DFT results

We ran a learned potential, Reuss's bound at 300 K, on a structure that the potential relaxed and DFT didn't on orthorhombic Y₅AsSe₄ (Immm, #71) and found that its bulk modulus in the Reuss approximation at 300 K computed with a machine-learned force field is 85.4 GPa.